Formula, System, Method, Remark, Result
"H/O/TiN(111) with a full O layer on the next-layer N sites and an H:O ratio of 1:3, H sitting on O", "reaction Ru(cymene)(chd) → C16H21Ru* + H* (by C-H scission; Ru(cymene)(chd) = (1,3-cyclohexadiene)(p-cymene)ruthenium), slab cell with a surface area of 0.93 nm²", RPBE//r2SCAN+rVV10, r2SCAN+rVV10 missed its lab check on barriers; crowded by its periodic images, "barrier height measured from the adsorbed state 3.36 eV; transition-state level, with the zero of energy at the separated reactants 3.72 eV"
bare Cu(111), "reaction [C4H3S]* + Ru(tmm)(CO)3 → [C4H3S]Ru(tmm)(CO)2* + CO (Ru(tmm)(CO)3 = tricarbonyl(trimethylenemethane)ruthenium) at a full inhibitor layer of thiophene (bound by thiophene → C4H3S* + ½ H2; 4.7 per nm²), less one molecule per cell,, 1.48 nm² cell", r2SCAN+rVV10, an unconfirmed saddle, reacting Ru-S distance at the transition state 2.93 Å; reacting Ru-C distance at the transition state 2.82 Å
amorphous HfO₂ with 6.7 OH per 100 Å² of surface, "reaction HfCl4 → HfCl3* + Cl* at a full inhibitor layer of octylphosphonic acid (bound by OctPO3H2 + OH* → PC8H17O3* + H* + H2O; 5.0 per nm²), surface cell area 1.19 nm², p = 10 Pa", transition-state theory on optB88-vdW//r2SCAN+rVV10, "not checked against measurements; from a constrained structure, not a true saddle; one patch of a glass that a learned potential made; the final products' energy is unknown; the reference layer relaxed to a lower form; with estimated vibrations", "log₁₀ of the net reaction rate per surface site (s⁻¹) at 150 °C, side reactions ignored -42.0; log₁₀ of the net reaction rate per surface site (s⁻¹) at 250 °C, side reactions ignored -34.3; log₁₀ of the net reaction rate per surface site (s⁻¹) at 350 °C, side reactions ignored -29.0"
pristine W(110), "WF6 adsorbed on a full inhibitor layer of acetylacetone (enol) (bound by Hacac → C5H7O2* + ½ H2; 2.7 per nm²), less one molecule per cell,, slab cell with a surface area of 1.48 nm²", optB88-vdW//r2SCAN+rVV10, not checked against measurements, molecular adsorption energy (negative if bound) -2.20 eV
amorphous SiO₂ with 4.1 OH per 100 Å² of surface, "reaction O-H* + Si(nBu)(OH)3 → O-Si(nBu)(OH)2* + H2O (Si(nBu)(OH)3 = butyltrihydroxysilane), surface cell area 1.45 nm², p = 10 Pa", transition-state theory on rev-vdW-DF2//r2SCAN+rVV10, not checked against measurements; one patch of a glass that a learned potential made; the slab has a lower form; with estimated vibrations, EA (Arrhenius) for volatile product desorption at 250 °C 0.48 eV; base-10 logarithm of the product desorption rate constant in s⁻¹ at 250 °C 9.8
amorphous MoO₃ with 4.1 OH/nm² (model of the native oxide on Mo), "H2 adsorbed on a full inhibitor layer of aniline (bound by aniline + OH* → C6H6N* + H2O; 2.7 per nm²), slab cell with a surface area of 1.46 nm²", rev-vdW-DF2//r2SCAN+rVV10, r2SCAN+rVV10 missed its lab check on layers' densities and losses; one patch of a glass that a learned potential made, molecular adsorption energy (negative if bound) -0.06 eV
clean distorted cubic-phase TaN(100), "reaction RuCpEt(CO)2 → RuC9H10O2* (in which its C bonds to the surface's N; RuCpEt(CO)2 = dicarbonyl(cyclopentadienyl)(ethyl)ruthenium), slab cell with a surface area of 1.54 nm²", RPBE//r2SCAN+rVV10, r2SCAN+rVV10 missed its lab check on barriers; a structure isn't fully relaxed; its electronic state is in doubt; the ideal slab's distortion is peculiar to this cell, "barrier height measured from the adsorbed state 1.27 eV; transition-state level, with the zero of energy at the separated reactants 0.73 eV"
wurtzite CoO(0001) with 5.7 bridging OH per nm² (a model of cobalt's native oxide), "reaction O-[C6H11]* + MoCl5 → O-MoCl4* + [C6H11]Cl* at a full inhibitor layer of 3-hexyne (bound by hexyne + H* → C6H11*; 2.8 per nm²), less one molecule per cell,, 1.40 nm² cell", rev-vdW-DF2//r2SCAN+rVV10, not checked against measurements; an unconfirmed saddle; its electronic state is in doubt; this method nearly closes the oxide's gap, "transition-state level, with the zero of energy at the separated reactants -0.29 eV; barrier height measured from the adsorbed state 2.23 eV"